First-principles data

* (010)-oriented Au₂ZnAl₂ surface (space group #59): r2SCAN WF 4.6 eV
* (010)-oriented ScAg₃ surface (space group #59): r2SCAN WF 4.1 eV
* (0001)-oriented TbAl₂Ge₂ surface (space group #164): r2SCAN+rVV10 WF 4.2 eV
* Ca2AgSi3 (space group Fmmm), (111) surface: r2SCAN WF 3.4 eV
* (011̄5)-oriented Ac₂Ge₂Te surface (space group #166): r2SCAN+D4 WF 3.0 eV
* Ti6N5 (space group C2/m), (131) surface: r2SCAN WF 2.9 eV
* Mg2CoZn3 (space group R-3m), (11-23) surface: r2SCAN WF 4.1 eV
* (0001)-oriented NaCu₄As₂ surface (space group #166): r2SCAN+rVV10 WF 2.1 eV
* (110)-oriented Sc₅SbTe₄ surface (space group #87): r2SCAN+rVV10 WF 3.2 eV
* (001)-oriented B19 MoPt surface: r2SCAN WF 5.2 eV
* (100)-oriented Na₂Pd₂Sb surface (space group #15): r2SCAN WF 3.3 eV
* Y2Ni2Sn (space group Immm), (013) surface, no spin: PBEsol WF 3.6 eV
* (110)-oriented Sc₃TlO surface (space group #221): r2SCAN+rVV10 WF 3.4 eV
* (105)-oriented Th₃Si₂S surface (space group #71): r2SCAN WF 3.1 eV
* (010)-oriented Hf₂NiGa₃ surface (space group #8), no spin: r2SCAN WF 4.5 eV
* (111)-oriented GaAl₃ surface (space group #221): r2SCAN+rVV10 WF 4.1 eV